When the decomposition of surface-bound Rh(CH2CHCH2)(CO)2 to surface-bound Rh(CH2CHCH)(CO)2 and H on Rh(211) with 7.5 coadsorbed CO per nm² (1.07 nm² of surface per periodic cell) is calculated with harmonic transition-state theory on optB88-vdW//rev-vdW-DF2 (remark: the same calculation in rev-vdW-DF2 missed its lab check on clean surfaces' barriers; the barrier may be too high, as the path starts above the reactants' lowest state; the layer rearranges into a higher form than its reference, and a lower one may exist; may be too fast, as any rise to the separated fragments isn't counted), the common logarithm of the reaction probability per surface collision from the gas phase at 300 °C, layer blocking not included is 0.0.